r²SCAN predicts that an In atom (bonded to 6 O; 3.80 Å from the defect) at an O vacancy holding one H (charge -1; as H on metal; the missing O was bonded to 2 In and 1 Zn; nearest metals In at 1.4 Å, In at 2.0 Å, Zn at 3.1 Å, Zn at 3.2 Å and In at 3.7 Å) in a-InZnO (In:Zn = 2:1) (remark: such values missed their lab check, which had only other elements; a learned potential made the glass; metals trap two of the electrons, and in HSE06 such forms are almost never as stable as charge +1; includes a lasting rearrangement of the glass) has a ¹¹⁵In quadrupolar coupling constant C_Q of 210 MHz and an electric field gradient asymmetry parameter of 0.77.

binary-encounter-Bethe (BEB) theory on G0W0 levels//ωB97X-D3(BJ) predicts that gaseous Si(SiH3)Cl2 (name: dichloro(silyl)silicon) (remark: not checked against measurements) has an E(σ_max) for electron-impact ionization of 62 eV.

transition-state theory on HSE06//r2SCAN+rVV10 with r2SCAN+rVV10's prefactor predicts that a single Fe atom adsorbed on monolayer hexagonal BN (remark: the same calculation in r2SCAN+rVV10 missed its lab check on barriers; it may desorb before it hops; only a scale, as the barrier is under 3 kT) has a jump rate per path along the easiest diffusion direction at 250 °C of 1.2e+11 s⁻¹ and a jump rate per path along the easiest diffusion direction at 400 °C of 2.1e+11 s⁻¹.

r2SCAN+rVV10 gives HfO₂ in the tetragonal P42/nmc structure with Al replacing 6.25% of the cations and H replacing 3.12% of the anions (zero pressure, one Hf₃₀Al₂O₆₂H₂ SQS) (remark: not checked against measurements; the tetragonal cell is distorted, and is tetragonal only on average; the cell is held, and may deform if free) a mean electronic dielectric constant of 4.68.

HSE predicts that a pair made of a silicon dopant on an aluminum site and a lanthanum dopant on an aluminum site in α-alumina (R3̄c, #167) (charge 0, spin 1/2, about C1 symmetry, nucleus: O with 2 Al at 1.71 to 1.80 Å and 1 La at 2.09 Å, 2.35 Å from the atom with the most spin) (remark: this charge is never the stable one) has a ¹⁷O A-tensor eigenvalue of smallest magnitude of -87.8 MHz, an intermediate-magnitude principal value of the ¹⁷O hyperfine tensor of -88.1 MHz, a largest-magnitude principal value of the ¹⁷O hyperfine tensor of -131 MHz and a core-polarisation term of the isotropic ¹⁷O HFCC of 10.1 MHz.

HSE predicts that a pair made of a silicon dopant on a zirconium site and a nitrogen dopant on an oxygen site in monoclinic zirconia (P2₁/c, #14) (charge +2, spin 1/2, on the O site with 3 Zr at a mean 2.09 Å, about C1 symmetry, nucleus: O with 1 N at 1.36 Å and 2 Zr at 2.08 to 2.20 Å, 1.36 Å from the atom with the most spin) has a p-orbital spin population in the atom's PAW sphere of 0.132 electrons.

rev-vdW-DF2 predicts that SiH4 adsorbed on Ru/Si-terminated CsCl-type RuSi(110) precovered with 12.3 F per nm² (0.97 nm² cell) (remark: the surface itself rearranges; the layer rearranges into a lower form than its reference; an adsorbed state may be short-lived; only a state on top of the layer, and a chemisorbed one may have been missed; it may split as it lands; the layer has a lower arrangement that the search missed; may include a further rebuilding of the surface) has a net Bader charge of the adsorbate of 0.05 e, an adsorbate-induced work function change of -0.25 eV and a highest adsorbate normal-mode frequency (harmonic approximation) of 2206 cm-1.

HSE predicts that H_i near Al₂O₃/As-terminated GaAs(001) (2.4 Å into the GaAs from interface 2, the lower As-terminated (001) face of GaAs against Al2O3, bonded to 1 As at charge +1, bonded to 1 Ga at charge -1) (remark: one site in one model; one charge is only metastable; its depth differs with its charge; this method missed its lab check) has a +1/0 trap level above the GaAs valence band edge of 2.14 eV, an E_CBM(GaAs) − ε(+1/0) of -0.89 eV, an ε(+1/0) − E_VBM, a-Al₂O₃ of 5.80 eV and a CTL (+1/0) depth below the a-Al₂O₃ CBM of -0.36 eV.

LAK on r2SCAN geometries predicts that a Ga atom (neighbours O at 1.81, 1.83, 1.84 and 1.89 Å; nearest metal Ga at 3.01 Å; 4.98 Å from the defect) at an O vacancy holding one H (charge 0; as H on metal; the missing O was bonded to 2 Ga and 1 Zn; nearest metals Ga at 1.7 Å, Ga at 1.9 Å, Zn at 2.0 Å, Zn at 3.1 Å and Ga at 3.3 Å) in a-GaZnO (Ga:Zn = 2:1) (remark: a learned potential made the glass; it may ionize in a larger cell; this form is never the stable one in HSE06) has a Ns↑ − Ns↓ in the atom's PAW sphere of 0.008 electrons, a p-orbital spin population in the atom's PAW sphere of 0.005 electrons and a d-orbital spin population in the atom's PAW sphere of 0.001 electrons.

HSE06 on r2SCAN geometries gives an O atom (bonded to 1 In and 2 Ga; 3.57 Å from the defect) at interstitial H (charge -1; as H on metal; nearest metals Ga at 1.7 Å, In at 1.9 Å, Ga at 3.0 Å, Ga at 3.3 Å and In at 3.3 Å) in a-InGaO (In:Ga = 1:2) (remark: such values missed their lab check; a learned potential made the glass; usually not the lowest form at this charge) a ¹⁷O C_Q of 5.22 MHz.

rev-vdW-DF2 gives CoCp(CO)2 adsorbed on Si-terminated CoSi2(111) precovered with 2.0 (Cp) per nm² (A = 1.49 nm²) (remark: the search may have missed a lower arrangement of the layer) a shortest adsorbate-to-substrate Co–Si bond distance of 2.39 angstrom, a nearest-neighbor distance from adsorbate Co to surface Co of 2.67 angstrom, a shortest adsorbate-to-substrate C–Co bond distance of 1.81 angstrom, a longest Co-C bond length in the adsorbate of 2.16 angstrom, a maximum C-C bond length within the adsorbate of 1.45 angstrom and a longest C-O bond length in the adsorbate of 1.19 angstrom.

r2SCAN on r2SCAN+rVV10 geometries gives a surface Hf atom (bonded to 6 O, and to Cl of the adsorbate; 1.1 Å below the adsorbate-free surface's top heavy atom) beside intact adsorbed MoO2Cl2 on hydroxylated monoclinic HfO₂ (001) facet with 7.6 μ-OH groups per nm² (at a coverage of 0.95/nm²) a Bader atomic charge q(Hf) in the electronic ground state of 2.62 e and a Bader charge on core-ionised Hf, counting the hole's positive charge of 2.77 e.

r²SCAN predicts that an O atom (neighbours Zn at 1.93 Å (which has 4 O), Zn at 1.97 Å (4 O), Zn at 2.03 Å (4 O), In at 2.14 Å (5 O); 2.63 Å from the defect) at interstitial H (charge -1; as H on metal; nearest metals In at 1.8 Å, Zn at 1.8 Å, Zn at 2.8 Å, Zn at 2.9 Å and Zn at 3.0 Å) in a-InZnO (In:Zn = 1:5) (remark: not checked against measurements; a learned potential made the glass; usually not the lowest form at this charge; without the cell's charged background, about 0.2 eV higher per unit of positive charge; with the core hole its sign may differ) has an O 1s XPS binding energy shift (initial-state approximation) referenced to the mean of all O sites in the defect-free film of -0.22 eV and a defect-induced initial-state shift in the O 1s binding energy of the same atom of -0.49 eV.

r²SCAN gives Si substituting for Cu at the coincidence interface of Al-terminated θ-CuAl2(001) with Ti(0001) (one solute per 1.08 nm² of interface, lattice-matched at 3:15 surface cells with a 15° twist, mismatch strain of 0.1% and -3.6% taken up by Ti) (remark: not checked against measurements; an idealized interface, with no sites tried inside the Ti; the partner has distorted; the host has moments that may be an artifact; the interface was relaxed in a higher electronic state; the conductor would break within itself first; the fracture surfaces are metastable) a bulk-to-free-surface segregation energy of a substitutional solute, bulk CuAl₂ to CuAl₂ fracture surface (negative ⇒ segregation favoured) of -0.01 eV.

RPBE predicts that the perfect fcc lattice of copper (minimal cell that admits no slip, under tension along the (1̄1̄5) plane normal at 0 K, no transverse strain or shear, positive stress means tension) has a tensile stress at 33.75% strain of 18.7 GPa, a tensile stress at 34.5% strain of 18.7 GPa, a tensile stress at 36% strain of 18.7 GPa, a tensile stress at 39% strain of 18.4 GPa and a tensile stress at 42% strain of 18.1 GPa.

RPBE-D3//r2SCAN+rVV10 gives NH₂ adsorbed on Ge(111)-(1×1)-H with monolayer H termination of the top Ge atoms (not dissociated, surface concentration 0.80E14 cm-2) (remark: not checked against measurements; at best metastable, as a reacted form is lower in r2SCAN+rVV10; a bond of the surface opens) an electronic adsorption energy ΔE_ads, exothermic negative of -0.72 eV.

r2SCAN+rVV10 gives a C atom (in C8H21N2Si; bonded to 2 H, N and C; C-N 1.49 Å, C-C 1.51 Å) of reacted SiH2(NEt2)2 (split into C8H21N2Si (on W) and H (on W)) on pristine W(110) (at a coverage of 0.67/nm²) (remark: other products may be lower) a bond distance R(C–H) of 1.10 angstrom and a height above the topmost non-hydrogen atom of the adsorbate-free surface of 3.3 angstrom.

harmonic transition-state theory on optB88-vdW//rev-vdW-DF2 predicts that the surface reaction WO₂Cl_ad → WO₂_ad + Cl_ad on Si-terminated WSi₂(112) (tetragonal phase) in the presence of 12.9 coadsorbed O per nm² (A = 1.24 nm²) (remark: the same calculation in rev-vdW-DF2 missed its lab check on clean surfaces' barriers; the surface itself rearranges; the layer rearranges into a higher form than its reference, and a lower one may exist; the saddle has no imaginary mode on a rigid slab; may include a further rebuilding of the surface) has a base-10 logarithm of the forward reaction rate constant in s⁻¹ at 200 °C of 9.0, a base-10 logarithm of the forward reaction rate constant in s⁻¹ at 300 °C of 9.6, a base-10 logarithm of the forward reaction rate constant in s⁻¹ at 400 °C of 10.0 and a log10(k_rev/s⁻¹) at 300 °C, per site at unit coverages of 12.4.

r²SCAN gives diffusion of interstitial boron in cubic gallium antimonide (path: the lowest for long-range travel, charge +1) (remark: not checked against measurements) an E_mig of 0.75 eV.

HSE predicts that a •N≡Si2Ga dangling bond with an added F, near the interface of Si₃N₄ on polar-face GaN (interface 1, GaN (0001) (Ga face)/amorphous Si₃N₄, d = 1.3 Å into the Si₃N₄) (remark: one site in one model; the passivant doesn't stay bonded at the defect; the defect moves or rebonds away from this site; this method missed its lab check) has a Fermi-contact term A_iso for N-14, atom of highest spin density, q = -1 of 18.4 MHz.

GGA-PBEsol gives a Re adatom on Ti(0001) (remark: the program warned about an electronic state) a shortest distance to an Ti atom at the most stable adsorption site of 2.32 angstrom, a zad − z_top(clean) at the lowest-energy site of 1.53 angstrom and an adatom local spin magnetic moment, magnitude, by Hirshfeld analysis at the energetically most favourable site of 0.01 Bohr magnetons.

RPBE on rescaled r2SCAN geometries predicts that a free-standing (101) slab, 1.19 nm thick, of MoSi₂ (molybdenum disilicide) (I4/mmm, #139) (atomic layers: 12, termination: Si on Mo (both surfaces), as-cut outer layer spacing: 0.99 Å, adsorbate: N (ordered, top surface), coverage: 7.4 atoms/nm², temperature: 300 K, current direction: [11̄1̄]) (remark: not checked against measurements; partly reconstructed from the ideal cut) has a ballistic conductance per unit width for a Fermi level shift of -0.2 eV of 5.30 G₀/nm, a ballistic conductance per unit width for a Fermi level shift of -0.1 eV of 4.89 G₀/nm, a ballistic conductance per unit width for a Fermi level shift of +0.1 eV of 4.24 G₀/nm and a ballistic conductance per unit width for a Fermi level shift of +0.2 eV of 3.34 G₀/nm.

r2SCAN+rVV10 predicts that the band of the bend of SiH bonded to Ge and two Si (2 modes per cell) beside the reacting site before the step Si2H6(g) → Si2H5* + H* (at two bonded surface atoms (bare Ge and bare Ge)) on otherwise H-terminated Si(110) (simulation cell of 1.3 nm²) has a mean harmonic wavenumber weighted by IR intensity of 620 cm-1 and a vibrational wavenumber in the harmonic approximation with hydrogen exchanged for deuterium of 459 cm-1.

rev-vdW-DF2 predicts that SiH₃SiH₂(ads) on NbSi₂(101̄2) (Si-term., 7.8 CH₃O/nm² preadsorbed) (A = 1.53 nm²) (remark: this method missed its lab check on clean surfaces; the surface itself rearranges; an adsorbed state may be short-lived) has a ΔEf [SiH₄(g)/H₂(g) reference] of 0.67 eV.

harmonic transition-state theory on rev-vdW-DF2 gives the reaction Al(CH3)ClI* → Al(CH3)Cl* + I* on Al-terminated D023-ZrAl3(110) (remark: this method missed its lab check on barriers; no saddle, as the path falls straight to the products) a base-10 logarithm of the forward reaction rate constant in s⁻¹ at 200 °C of 13.0, a base-10 logarithm of the forward reaction rate constant in s⁻¹ at 300 °C of 13.0, a base-10 logarithm of the forward reaction rate constant in s⁻¹ at 400 °C of 12.9, a log10(k_rev/s⁻¹) at 300 °C, per site at unit coverages of 11.0 and a reactive sticking coefficient at 300 °C (log10) of 0.0.

optB88-vdW//rev-vdW-DF2 gives the reaction SiICH3* → SiCH3* + I* on Si-terminated HfSi(210) (axes b < c < a) (remark: not checked against measurements) a surface reaction energy ΔE, each adsorbate in its own cell of 0.19 eV.

optB88-vdW//rev-vdW-DF2 predicts that CH₂OH adsorbed on Ru(0001) precovered with 1.9 chd per nm² (1.59 nm² cell, chd: 1,3-cyclohexadiene) (remark: the same calculation in rev-vdW-DF2 missed its lab check on clean surfaces; the clean surface's cell may differ in width) has an adsorption energy relative to that on the clean surface (positive = destabilized) of 0.15 eV.

HSE predicts that a silver dopant on a titanium site in rutile (titanium dioxide) (charge 0, spin 1/2, about D2h symmetry, nucleus: Ti with 6 O at 1.90 to 2.01 Å, 3.6 Å from the atom with the most spin, mean of 4 alike) (remark: hardly checked against measurements for such a metal; this charge is never the stable one) has a principal titanium-47 hyperfine parameter closest to zero of 0.08 MHz, a ⁴⁷Ti hyperfine matrix eigenvalue with the second-largest absolute value of 0.70 MHz, a ⁴⁷Ti principal hyperfine coupling constant (largest in magnitude) of -1.53 MHz and a core-polarization contribution to the ⁴⁷Ti isotropic hyperfine coupling of 0.55 MHz.

r2SCAN+rVV10 gives monoclinic (P21/c) HfO2 with Ba on 6.25% of the cation sites and compensating vacancies on 3.12% of the O sites (clamped to the polar phase's (111) plane at 0% biaxial strain, in its own lowest orientation, one quasi-random Hf30Ba2O62 cell) (remark: the monoclinic phase is strongly distorted) a volume per cation site of 35.29 Å^3 and a mean of the two in-plane normal stresses (positive in tension) of 1.1 GPa.

r²SCAN predicts that an O atom (bonded to 1 In and 3 Zn; 2.91 Å from the defect) (the lower in coupling of 2 such) at an O vacancy holding two H (charge 0; as two H on metals; the missing O was bonded to 4 Zn; nearest metals Zn at 1.7 Å, Zn at 2.0 Å, Zn at 2.5 Å, Zn at 3.1 Å and Zn at 3.4 Å) in a-InZnO (In:Zn = 1:3) (remark: such values missed their lab check; a learned potential made the glass; includes a lasting rearrangement of the glass) has a ¹⁷O C_Q of 1.12 MHz and an electric field gradient asymmetry parameter of 0.48.

rev-vdW-DF2 predicts that an ordered monolayer of C6H6O (R-OH → RO* + ½ H2, R = phenyl) on unmodified TiN (100) surface (molecules packed at 3.2 per nm², 2 to a cell) (remark: this kind of calculation missed its lab check; a ring has leant over, and binds through its carbons) has a d_SAM (top uncoated-surface atom to top adsorbate atom, excl. H) of 3.8 angstrom.

LAK on r2SCAN+rVV10 geometries predicts that 2H-phase MoTe₂ (P63/mmc) with 2% Re-for-Mo substitution (dopant concentration 2.6×10²⁰ cm⁻³) (bulk, neutral dopants in a periodic supercell, pristine r2SCAN+rVV10 lattice constants, C2v site symmetry, SOC neglected) (remark: not checked against measurements; another form is close in energy, and other methods may prefer it) has a projection of the CBM state onto Re of 1.6 % and a CB edge exchange splitting (minority spin minus majority spin) of 0.000 eV.